DFT results

| Compound | Symmetry | Method | Formation energy [eV/atom] |
|---|---|---|---|
| tetragonal ErNiRh2B | P4/mmm, No. 123 | r²SCAN | -0.80 |
| tetragonal KRhAs | P4/nmm, No. 129 | rev-vdW-DF2 | -0.51 |
| hexagonal Sn6SiO8 | P6_3mc, No. 186 | r2SCAN+rVV10 | -1.73 |
| NaLuCl4 | Pbcn | HSE | -2.28 |